Task: estimate the PET-OMat-S (machine-learned potential) result for Ti₃TaMo₈ in Immm, orthorhombic (remark: without LO-TO splitting).
Answer: highest zone-center phonon 257 cm-1

Q: What does MACE-MPA-0 (machine-learned potential) give for In₆PSb₅ in C2/m, monoclinic (remark: without LO-TO splitting)?
A: The highest zone-center phonon is 167 cm-1.